Computed values

| Compound | Space group | System | Method | Remark | Result |
|---|---|---|---|---|---|
| SnZrCl₆ | R-3, #148 | +1.6% uniaxial deformation along [0001] | PET-MAD-S 1.6 (machine-learned potential) | - | energy relative to the unstrained cell 0.504 meV/atom; uniaxial stress, positive in tension 0.357 GPa |
| cubic InN | - | +2.4% uniaxial deformation along [111] | r2SCAN+D4 | - | energy relative to the unstrained cell 5.837 meV/atom; uniaxial stress, positive in tension 5.426 GPa |
| w-BN | - | under +3.38% shear between [1-100] and [11-20] | DFT (LDA) | - | energy relative to the unstrained cell 8.631 meV/atom; shear stress 14.16 GPa |
| CsSnGaF₆ | P1, #1 | -1.2% uniaxial deformation along [001] | hybrid DFT (HSE06) | - | energy relative to the unstrained cell 0.132 meV/atom; uniaxial stress, positive in tension -0.179 GPa |
| ordered Mg₀.₅Cd₀.₅S₀.₅Se₀.₅ | R3m, #160 | -2.25% isotropic strain within the (0001) plane | DFT (PBEsol) | - | energy relative to the unstrained cell 7.843 meV/atom; mean in-plane stress, positive in tension -2.127 GPa |
| ordered In₀.₂₅Al₀.₇₅P₀.₅As₀.₅ | R3m, #160 | +2% isotropic strain within the (0001) plane | DFT (PBEsol) | - | energy relative to the unstrained cell 8.735 meV/atom; mean in-plane stress, positive in tension 2.984 GPa |
| AlB2N2P | I-4m2 | +3% uniaxial strain along [001], other dimensions held | PET-OMAD-S (machine-learned potential) | - | energy relative to the unstrained cell 10.19 meV/atom; uniaxial stress, positive in tension 11.36 GPa |
| NbRhSn | F-43m, #216 | +1.5% uniaxial deformation along [111] | DFT (PBEsol) | - | energy relative to the unstrained cell 2.426 meV/atom; uniaxial stress, positive in tension 2.770 GPa |
| Ba₂BiNbO₆ | R-3, #148 | ε_biax = +2% in the (0001) plane, all other strains zero | MS1 | - | energy relative to the unstrained cell 10.62 meV/atom; mean in-plane stress, positive in tension 5.534 GPa |
| Sr₃Al₂As₄ | C2/c, #15 | +0.75% isotropic strain within the (100) plane | DFT (PBEsol) | - | energy relative to the unstrained cell 0.883 meV/atom; mean in-plane stress, positive in tension 0.703 GPa |
| delafossite CuAlO2 | R-3m | -1% uniaxial strain along [0001] | MS-PBEl | - | energy relative to the unstrained cell 1.916 meV/atom; uniaxial stress, positive in tension -5.288 GPa |
| LaYV₂O₈ | I-4, #82 | ε_biax = -3% in the (100) plane, all other strains zero | DFT (PBEsol) | - | energy relative to the unstrained cell 23.67 meV/atom; mean in-plane stress, positive in tension -10.91 GPa |
| BaCa₄Cd | P4/mmm, #123 | -1.5% isotropic strain within the (001) plane | hybrid DFT (HSE06) | doubtful | energy relative to the unstrained cell 1.017 meV/atom |
| ordered Cd₀.₅Zn₀.₅S | R3m, #160 | -0.8% uniaxial deformation along [0001] | Stillinger-Weber (force field) | - | energy relative to the unstrained cell 0.500 meV/atom; uniaxial stress, positive in tension -0.912 GPa |
| ordered ZnS₀.₄Se₀.₂Te₀.₄ | Cm, #8 | +2% isotropic strain within the (001) plane | SevenNet-0 (machine-learned potential) | - | energy relative to the unstrained cell 4.010 meV/atom; mean in-plane stress, positive in tension 1.304 GPa |
| Pb₅SnTe₆ | C2/m, #12 | +2.25% isotropic strain within the (100) plane | GFN1-xTB (tight binding) | - | energy relative to the unstrained cell 7.173 meV/atom; mean in-plane stress, positive in tension 1.774 GPa |
| ordered Si₀.₅Ge₀.₅ | P-4m2, #115 | +2% uniaxial deformation along [100] | DFT (LDA) | - | energy relative to the unstrained cell 3.706 meV/atom; uniaxial stress, positive in tension 2.800 GPa |
| wurtzite-derived Mg₂SbN₃ | - | -2.4% uniaxial deformation along [001] | PET-OMat-S (machine-learned potential) | - | energy relative to the unstrained cell 3.544 meV/atom; uniaxial stress, positive in tension -3.245 GPa |
| Sc₂Se₃ | Pnma, #62 | +1.5% isotropic strain within the (001) plane | vdW-DF3-opt1 | - | energy relative to the unstrained cell 3.852 meV/atom; mean in-plane stress, positive in tension 2.069 GPa |
| Mg2SnPbS2Se2 | Cm | +2% uniaxial strain along [001], other dimensions held | PET-OMAD-S (machine-learned potential) | - | energy relative to the unstrained cell 2.348 meV/atom; uniaxial stress, positive in tension 1.662 GPa |
| MgZnGeS4 | I-4 | -2.4% uniaxial strain along [110] | r2SCAN+SOC | - | energy relative to the unstrained cell 2.784 meV/atom; uniaxial stress, positive in tension -1.726 GPa |
| ordered Zn₀.₅Hg₀.₅Te | P3m1, #156 | ε_biax = +3% in the (11-20) plane, all other strains zero | DFT (r2SCAN) | - | energy relative to the unstrained cell 17.35 meV/atom; mean in-plane stress, positive in tension 2.694 GPa |
| trigonal Se | P3121 | +0.75% uniaxial strain along [1-100] | r2SCAN+D3(BJ) | doubtful: it relaxed to a cell whose proportions differ from the given one's by over 8% | energy relative to the unstrained cell 0.048 meV/atom; uniaxial stress, positive in tension 0.074 GPa |
| NaCl-type MgSe | - | +4.5% isotropic strain within the (110) plane | SCAN | - | energy relative to the unstrained cell 34.33 meV/atom; mean in-plane stress, positive in tension 5.747 GPa |